Calculated properties

Crystal	Space group	System	Method	Remark	Result
HfMnIrGe	F-43m	on the lattice of TiMnIrGe	GGA-PBEsol	-	total magnetic moment per atom 0.00 μ_B/atom
La2SnBr2	P-3m1	-	HSE06+D3(BJ)	-	effective mass of electrons 0.26 m_e
C₆H₂Br₂N₂O	P2₁2₁2₁	under an applied pressure of 2 GPa	rVV10	-	effective mass of electrons 3.54 m_e
In₃As₂Sb	Immm	-	r²SCAN	-	lattice parameter a 4.032 angstrom; cell length b 5.851 angstrom; unit cell dimension c 12.59 angstrom; crystal density 6.892 g/cm3; average nearest-neighbour interatomic distance 2.823 angstrom
Ni₅Co₃	I4̄m2	-	LDA	-	total magnetic moment per atom 1.01 μ_B/atom
CoLa	P6₃/mmc	+0.5% (0001) biaxial strain	PBEsol+SOC	doubtful	total magnetic moment per atom 0.26 μ_B/atom
Zn₂Ir₃	R3̄m	-	PET-OMat-S (machine-learned potential)	-	modulus of rigidity (Hill average) 95.55 GPa; Hill-averaged Young's modulus 251.0 GPa; C11 397.3 GPa; C12 146.1 GPa; C13 132.8 GPa; C33 400.1 GPa
IrO2	Pa-3	at 5 GPa	vdW-DF-cx	-	electronic DOS in a window of about ±0.4 eV centered on the Fermi energy 0.611 states/eV per atom